scalar-relativistic CCSD(T) run on single gas-phase pair of neutral Rb and Sb atoms, zero of energy at infinitely separated atoms, lowest electronic state obtained (remark: not checked against measurements) finished: two-body interaction energy at 0.9 Å separation = 364.4 eV, two-body interaction energy at 1 Å separation = 236.7 eV, two-body interaction energy at 1.1 Å separation = 159.3 eV, two-body interaction energy at 1.2 Å separation = 109.6 eV, two-body interaction energy at 1.3 Å separation = 76.22 eV, two-body interaction energy at 1.4 Å separation = 53.16 eV
scalar-relativistic r2SCAN run on single gas-phase pair of neutral Fe and Sn atoms, zero of energy at infinitely separated atoms, lowest electronic state obtained (remark: not checked against measurements) finished: two-body interaction energy at 1.3 Å separation = 41.87 eV, two-body interaction energy at 1.4 Å separation = 26.65 eV, two-body interaction energy at 1.5 Å separation = 16.66 eV, two-body interaction energy at 1.6 Å separation = 10.24 eV, two-body interaction energy at 1.8 Å separation = 2.902 eV, two-body interaction energy at 2 Å separation = -0.454 eV
scalar-relativistic MP2 run on single gas-phase pair of neutral Al and Te atoms, zero of energy at infinitely separated atoms, lowest electronic state obtained (remark: not checked against measurements) finished: two-body interaction energy at 0.6 Å separation = 755.2 eV, two-body interaction energy at 0.7 Å separation = 466.8 eV, two-body interaction energy at 0.8 Å separation = 285.6 eV, two-body interaction energy at 0.9 Å separation = 177.4 eV, two-body interaction energy at 1 Å separation = 113.7 eV, two-body interaction energy at 1.1 Å separation = 75.18 eV
scalar-relativistic PBE0 run on single gas-phase pair of neutral He and Au atoms, zero of energy at infinitely separated atoms, lowest electronic state obtained (remark: not checked against measurements) finished: two-body interaction energy at 0.1 Å separation = 9629.0 eV, two-body interaction energy at 0.125 Å separation = 6559.6 eV, two-body interaction energy at 0.15 Å separation = 4666.3 eV, two-body interaction energy at 0.2 Å separation = 2583.5 eV, two-body interaction energy at 0.25 Å separation = 1582.3 eV, two-body interaction energy at 0.3 Å separation = 1042.9 eV
scalar-relativistic LDA run on single gas-phase pair of neutral Cl and Zn atoms, zero of energy at infinitely separated atoms, lowest electronic state obtained (remark: not checked against measurements) finished: two-body interaction energy at 0.5 Å separation = 983.1 eV, two-body interaction energy at 0.6 Å separation = 537.8 eV, two-body interaction energy at 0.7 Å separation = 297.8 eV, two-body interaction energy at 0.8 Å separation = 174.1 eV, two-body interaction energy at 0.9 Å separation = 107.3 eV, two-body interaction energy at 1 Å separation = 68.19 eV
scalar-relativistic LDA run on an isolated pair of neutral Al and Rb atoms, lowest electronic state found, relative to the separate atoms (remark: not checked against measurements) finished: two-body interaction energy at 0.5 Å separation = 999.5 eV, two-body interaction energy at 0.6 Å separation = 570.4 eV, two-body interaction energy at 0.7 Å separation = 339.1 eV, two-body interaction energy at 0.8 Å separation = 216.6 eV, two-body interaction energy at 0.9 Å separation = 146.9 eV, two-body interaction energy at 1 Å separation = 102.5 eV
scalar-relativistic PBE0 run on single gas-phase pair of neutral Ge and I atoms, zero of energy at infinitely separated atoms, lowest electronic state obtained (remark: not checked against measurements) finished: two-body interaction energy at 1.3 Å separation = 54.65 eV, two-body interaction energy at 1.4 Å separation = 36.31 eV, two-body interaction energy at 1.5 Å separation = 23.68 eV, two-body interaction energy at 1.6 Å separation = 14.91 eV, two-body interaction energy at 1.8 Å separation = 4.595 eV, two-body interaction energy at 2 Å separation = -0.239 eV
scalar-relativistic PBE0 run on single gas-phase pair of neutral Re and Hg atoms, zero of energy at infinitely separated atoms, lowest electronic state obtained (remark: not checked against measurements; lacks spin-orbit coupling, which matters here) finished: two-body interaction energy at 2 Å separation = 5.610 eV, two-body interaction energy at 2.2 Å separation = 2.325 eV, two-body interaction energy at 2.4 Å separation = 0.878 eV, two-body interaction energy at 2.6 Å separation = 0.260 eV, two-body interaction energy at 2.8 Å separation = 0.005 eV
scalar-relativistic r2SCAN run on single gas-phase pair of neutral Se and Br atoms, zero of energy at infinitely separated atoms, lowest electronic state obtained (remark: not checked against measurements) finished: two-body interaction energy at 0.7 Å separation = 597.3 eV, two-body interaction energy at 0.8 Å separation = 353.0 eV, two-body interaction energy at 0.9 Å separation = 221.1 eV, two-body interaction energy at 1 Å separation = 143.7 eV, two-body interaction energy at 1.1 Å separation = 94.69 eV, two-body interaction energy at 1.2 Å separation = 62.10 eV
scalar-relativistic Hartree-Fock run on single gas-phase pair of neutral Be and Re atoms, zero of energy at infinitely separated atoms, lowest electronic state obtained (remark: not checked against measurements; lacks spin-orbit coupling, which matters here) finished: two-body interaction energy at 0.7 Å separation = 163.8 eV, two-body interaction energy at 0.8 Å separation = 100.2 eV, two-body interaction energy at 0.9 Å separation = 62.29 eV, two-body interaction energy at 1 Å separation = 39.60 eV, two-body interaction energy at 1.1 Å separation = 25.77 eV, two-body interaction energy at 1.2 Å separation = 17.20 eV
scalar-relativistic ωB97M-V run on single gas-phase pair of neutral Mg and Pb atoms, zero of energy at infinitely separated atoms, lowest electronic state obtained (remark: not checked against measurements) finished: two-body interaction energy at 0.25 Å separation = 9308.3 eV, two-body interaction energy at 0.3 Å separation = 5987.9 eV, two-body interaction energy at 0.35 Å separation = 4047.6 eV, two-body interaction energy at 0.4 Å separation = 2836.1 eV, two-body interaction energy at 0.45 Å separation = 2031.5 eV, two-body interaction energy at 0.5 Å separation = 1480.2 eV
scalar-relativistic MP2 run on single gas-phase pair of neutral Sr and Cd atoms, zero of energy at infinitely separated atoms, lowest electronic state obtained (remark: not checked against measurements) finished: two-body interaction energy at 3 Å separation = 0.344 eV, two-body interaction energy at 3.25 Å separation = 0.095 eV, two-body interaction energy at 3.5 Å separation = -0.020 eV
scalar-relativistic CCSD(T) run on single gas-phase pair of neutral Na and Ge atoms, zero of energy at infinitely separated atoms, lowest electronic state obtained (remark: not checked against measurements) finished: two-body interaction energy at 1 Å separation = 56.56 eV, two-body interaction energy at 1.1 Å separation = 36.49 eV, two-body interaction energy at 1.2 Å separation = 24.43 eV, two-body interaction energy at 1.3 Å separation = 16.86 eV, two-body interaction energy at 1.4 Å separation = 11.86 eV, two-body interaction energy at 1.5 Å separation = 8.365 eV
scalar-relativistic MP2 run on single gas-phase pair of neutral Cu and Zr atoms, zero of energy at infinitely separated atoms, lowest electronic state obtained (remark: not checked against measurements) finished: two-body interaction energy at 0.35 Å separation = 5046.6 eV, two-body interaction energy at 0.4 Å separation = 3519.7 eV, two-body interaction energy at 0.45 Å separation = 2507.2 eV, two-body interaction energy at 0.5 Å separation = 1832.1 eV, two-body interaction energy at 0.6 Å separation = 1023.4 eV, two-body interaction energy at 0.7 Å separation = 553.1 eV
scalar-relativistic CCSD(T) run on single gas-phase pair of neutral Mo and W atoms, zero of energy at infinitely separated atoms, lowest electronic state obtained (remark: not checked against measurements; lacks spin-orbit coupling, which matters here; less sure, as one determinant describes the pair poorly) finished: two-body interaction energy at 1.2 Å separation = 73.94 eV, two-body interaction energy at 1.3 Å separation = 41.54 eV, two-body interaction energy at 1.4 Å separation = 21.63 eV, two-body interaction energy at 1.5 Å separation = 9.618 eV, two-body interaction energy at 2 Å separation = -3.876 eV
scalar-relativistic ωB97M-V run on single gas-phase pair of neutral Na and Ag atoms, zero of energy at infinitely separated atoms, lowest electronic state obtained (remark: not checked against measurements) finished: two-body interaction energy at 0.5 Å separation = 1011.4 eV, two-body interaction energy at 0.6 Å separation = 571.3 eV, two-body interaction energy at 0.7 Å separation = 342.1 eV, two-body interaction energy at 0.8 Å separation = 214.4 eV, two-body interaction energy at 0.9 Å separation = 138.5 eV, two-body interaction energy at 1 Å separation = 90.80 eV